[GGA-PBEsol] perovskite YbVO₃(001) surface, 5.2 Å thick: work function φ = 3.4 eV
[GGA-PBEsol] Mg₂Zn₃Al₂, (010) surface slab, film thickness ~10 Å, plane indexed on the ordered lattice: work function φ = 4.2 eV
[GGA-PBEsol] tetragonal PtGaAl₄(110) surface in I4₁/amd, 8.4 Å thick: work function φ = 4.6 eV
[HSE06] MgSc₂Ir, (110) surface slab, approximately 9 Å thick, indexed in the ordered unit cell, with Ru on the outermost Ir sites: work function φ = 3.7 eV
[MS-PBEl] orthorhombic YbAuIn₂(001) surface in Cmcm, 11.3 Å thick: work function φ = 4.0 eV
[GGA-PBEsol] Pt5Ni in P-62m, (10-10) surface, 8.1 Å film: work function φ = 5.4 eV
[GGA-PBEsol] YCuP in P-6m2, (11-20) surface, 9.7 Å film: work function φ = 3.8 eV
[HSE06] tetragonal Zr₅MoRh₄(110) surface in P4/mmm, 4.7 Å thick: work function φ = 3.8 eV
[GGA-PBEsol] orthorhombic CaPd₂Sb(100) surface in Pnma, 11.3 Å thick: work function φ = 4.4 eV
[WC] BaCu₂Al, (112̄0) surface slab, approximately 13 Å thick, indexed in the ordered unit cell, with Sr on the outermost Ba sites: work function φ = 3.1 eV
[r²SCAN] TiPdSi in Pnma, (010) surface, 7.5 Å film: work function φ = 4.5 eV
[LDA] tetragonal Ca₅Mg(110) surface in P4/mmm, 11.1 Å thick: work function φ = 2.7 eV